Computed values

Q: What does r²SCAN give for MnFe5Ir2 (P4/mmm)?
A: The maximum atomic magnetic moment μ_max is 3.84 μB, the spontaneous magnetization is 1.25 T, the magnitude of the spin polarisation of the Fermi-level density of states is 49 % and the E(lowest non-FM order) − E(FM) is -8 meV per magnetic atom.

Task: estimate the revTPSS result for rhombohedral La2Ru3Al intermetallic (R-3m, rhombohedral) (remark: the magnetic order is undecided).
Answer: maximum atomic magnetic moment μ_max 0.30 μB, spontaneous magnetization 0.00 T, magnitude of the spin polarisation of the Fermi-level density of states 0.00 % and E(lowest non-FM order) − E(FM) -1 meV per magnetic atom

Q: What does r2SCAN+U give for GaTi3O8 (C2/m) (remark: the magnetic order is undecided)?
A: The maximum atomic magnetic moment μ_max is 0.15 μB, the spontaneous magnetization is 0.06 T, the magnitude of the spin polarisation of the Fermi-level density of states is 56 % and the E(lowest non-FM order) − E(FM) is 1 meV per magnetic atom.

Task: estimate the r2SCAN+rVV10 result for rhombohedral Hg7MoAs6P7 (R3, rhombohedral).
Answer: maximum atomic magnetic moment μ_max 1.81 μB, spontaneous magnetization 0.00 T and E(lowest non-FM order) − E(FM) -7 meV per magnetic atom

Task: estimate the r²SCAN result for YNiH3 (Cmcm).
Answer: maximum atomic magnetic moment μ_max 0.64 μB, spontaneous magnetization 0.20 T, magnitude of the spin polarisation of the Fermi-level density of states 33 % and E(lowest non-FM order) − E(FM) 5 meV per magnetic atom

Task: estimate the r²SCAN result for hexagonal thulium zinc antimonide Tm6ZnSb2 (P-62m, hexagonal) (remark: 4f moments left out).
Answer: maximum atomic magnetic moment μ_max 0.38 μB, spontaneous magnetization 0.26 T, magnitude of the spin polarisation of the Fermi-level density of states 33 % and E(lowest non-FM order) − E(FM) 9 meV per magnetic atom

Task: estimate the r2SCAN+U result for orthorhombic lithium iron vanadium oxide LiFeVO4 (Imma, orthorhombic).
Answer: maximum atomic magnetic moment μ_max 3.97 μB, spontaneous magnetization 0.00 T and E(lowest non-FM order) − E(FM) -16 meV per magnetic atom

Q: What does r²SCAN give for orthorhombic Fe2ReIn intermetallic (Cmcm, orthorhombic) (remark: the magnetic order is undecided)?
A: The maximum atomic magnetic moment μ_max is 2.89 μB, the spontaneous magnetization is 1.01 T, the magnitude of the spin polarisation of the Fermi-level density of states is 32 % and the E(lowest non-FM order) − E(FM) is 0.0 meV per magnetic atom.

Q: What does r2SCAN+U give for rhombohedral cobalt scandium aluminum oxide Co2ScAl3O8 (R-3m, rhombohedral)?
A: The maximum atomic magnetic moment μ_max is 2.51 μB, the spontaneous magnetization is 0.00 T and the E(lowest non-FM order) − E(FM) is -9 meV per magnetic atom.

Task: estimate the r²SCAN result for Ba3GaO (Pm-3m).
Answer: maximum atomic magnetic moment μ_max 0.32 μB, spontaneous magnetization 0.05 T, magnitude of the spin polarisation of the Fermi-level density of states 39 % and E(lowest non-FM order) − E(FM) 15 meV per magnetic atom

Task: estimate the r²SCAN result for hexagonal V2Zr3Si3C (P63/mcm, hexagonal).
Answer: maximum atomic magnetic moment μ_max 1.10 μB, spontaneous magnetization 0.00 T, magnitude of the spin polarisation of the Fermi-level density of states 0.00 % and E(lowest non-FM order) − E(FM) -18 meV per magnetic atom

Q: What does r2SCAN+U give for Ni(BF4)F (C2/c)?
A: The maximum atomic magnetic moment μ_max is 1.73 μB, the spontaneous magnetization is 0.00 T and the E(lowest non-FM order) − E(FM) is -7 meV per magnetic atom.

Task: estimate the r2SCAN+U result for orthorhombic barium vanadium oxide Ba2V3O8 (Pba2, orthorhombic).
Answer: maximum atomic magnetic moment μ_max 0.74 μB, spontaneous magnetization 0.17 T and E(lowest non-FM order) − E(FM) 2 meV per magnetic atom

Task: estimate the r²SCAN result for orthorhombic Lu2CoRuGa2 intermetallic (Pmc21, orthorhombic).
Answer: maximum atomic magnetic moment μ_max 1.36 μB, spontaneous magnetization 0.00 T, magnitude of the spin polarisation of the Fermi-level density of states 0.00 % and E(lowest non-FM order) − E(FM) -41 meV per magnetic atom

Task: estimate the r²SCAN result for monoclinic gadolinium ruthenium oxide Gd5Ru2O12 (C2/m, monoclinic).
Answer: maximum atomic magnetic moment μ_max 6.86 μB, spontaneous magnetization 0.00 T and E(lowest non-FM order) − E(FM) -11 meV per magnetic atom

Task: estimate the r2SCAN+rVV10 result for tetragonal magnesium molybdenum tin antimonide Mg8MoSn7Sb16 (P-4, tetragonal) (remark: the magnetic order is undecided).
Answer: maximum atomic magnetic moment μ_max 1.50 μB, spontaneous magnetization 0.02 T and E(lowest non-FM order) − E(FM) 0.0 meV per magnetic atom

Q: What does r²SCAN give for monoclinic Mg3Cu8GdSi4PTe3Se12 (Pm, monoclinic) (remark: the magnetic order is undecided)?
A: The maximum atomic magnetic moment μ_max is 6.97 μB, the spontaneous magnetization is 0.11 T and the E(lowest non-FM order) − E(FM) is -3 meV per magnetic atom.

Task: estimate the r²SCAN result for tetragonal lead ruthenium oxide Pb2RuO6 (P42/mnm, tetragonal).
Answer: maximum atomic magnetic moment μ_max 1.17 μB, spontaneous magnetization 0.00 T, magnitude of the spin polarisation of the Fermi-level density of states 0.00 % and E(lowest non-FM order) − E(FM) -8 meV per magnetic atom

Q: What does r²SCAN give for orthorhombic CaGdTl2 intermetallic (Amm2, orthorhombic)?
A: The maximum atomic magnetic moment μ_max is 7.28 μB, the spontaneous magnetization is 0.00 T, the magnitude of the spin polarisation of the Fermi-level density of states is 0.00 % and the E(lowest non-FM order) − E(FM) is -9 meV per magnetic atom.

Q: What does r2SCAN+U give for monoclinic VCr2MnCa2O8 (Pc, monoclinic)?
A: The maximum atomic magnetic moment μ_max is 3.36 μB, the spontaneous magnetization is 0.00 T and the E(lowest non-FM order) − E(FM) is -18 meV per magnetic atom.

Q: What does r²SCAN give for rhombohedral Pd7SrClF15 (R3, rhombohedral)?
A: The maximum atomic magnetic moment μ_max is 1.37 μB, the spontaneous magnetization is 0.07 T and the E(lowest non-FM order) − E(FM) is -78 meV per magnetic atom.

Q: What does r²SCAN give for CoNiSb (F-43m)?
A: The maximum atomic magnetic moment μ_max is 2.00 μB, the spontaneous magnetization is 0.00 T, the magnitude of the spin polarisation of the Fermi-level density of states is 0.00 % and the E(lowest non-FM order) − E(FM) is -149 meV per magnetic atom.

Q: What does r2SCAN+U give for ScIrMo6O16 (Immm) (remark: the magnetic order is undecided)?
A: The maximum atomic magnetic moment μ_max is 1.27 μB, the spontaneous magnetization is 0.42 T and the magnitude of the spin polarisation of the Fermi-level density of states is 100 %.

Q: What does HSEsol give for monoclinic RuCu7Bi7NaO8Se8 (Pm, monoclinic) (remark: the magnetic order is undecided)?
A: The maximum atomic magnetic moment μ_max is 2.46 μB and the spontaneous magnetization is 0.00 T.

Q: What does r²SCAN give for Ni9Pt28 (R-3) (remark: the magnetic order is undecided)?
A: The maximum atomic magnetic moment μ_max is 0.94 μB, the spontaneous magnetization is 0.27 T, the magnitude of the spin polarisation of the Fermi-level density of states is 21 % and the E(lowest non-FM order) − E(FM) is 1 meV per magnetic atom.

Task: estimate the r²SCAN result for orthorhombic cobalt tin germanide Co4Sn7Ge (Amm2, orthorhombic).
Answer: maximum atomic magnetic moment μ_max 0.57 μB, spontaneous magnetization 0.00 T, magnitude of the spin polarisation of the Fermi-level density of states 0.00 % and E(lowest non-FM order) − E(FM) -17 meV per magnetic atom

Q: What does r²SCAN give for hexagonal La5Si3O13 (P63/m, hexagonal)?
A: The maximum atomic magnetic moment μ_max is 0.17 μB, the spontaneous magnetization is 0.00 T and the E(lowest non-FM order) − E(FM) is -2 meV per magnetic atom.

Task: estimate the r²SCAN result for orthorhombic TaSi2AsP3 (Pnma, orthorhombic).
Answer: maximum atomic magnetic moment μ_max 0.25 μB, spontaneous magnetization 0.00 T, magnitude of the spin polarisation of the Fermi-level density of states 0.00 % and E(lowest non-FM order) − E(FM) -8 meV per magnetic atom

Task: estimate the r2SCAN+U+rVV10 result for orthorhombic copper nitrate (Fdd2, orthorhombic) (remark: the magnetic order is undecided).
Answer: maximum atomic magnetic moment μ_max 0.70 μB, spontaneous magnetization 0.00 T and E(lowest non-FM order) − E(FM) 0.0 meV per magnetic atom

Q: What does r²SCAN give for tetragonal strontium rhenium oxide SrReO4 (I41/a, tetragonal)?
A: The maximum atomic magnetic moment μ_max is 0.32 μB, the spontaneous magnetization is 0.00 T and the E(lowest non-FM order) − E(FM) is -3 meV per magnetic atom.

Q: What does r²SCAN give for triclinic Al4CuBiAg2O12 (P-1, triclinic) (remark: the magnetic order is undecided)?
A: The maximum atomic magnetic moment μ_max is 1.03 μB, the spontaneous magnetization is 0.12 T and the E(lowest non-FM order) − E(FM) is 0.0 meV per magnetic atom.

Task: estimate the r2SCAN+U result for monoclinic strontium uranium oxide Sr4U2O9 (P21/c, monoclinic) (remark: the magnetic order is undecided).
Answer: maximum atomic magnetic moment μ_max 0.93 μB, spontaneous magnetization 0.05 T and E(lowest non-FM order) − E(FM) -3 meV per magnetic atom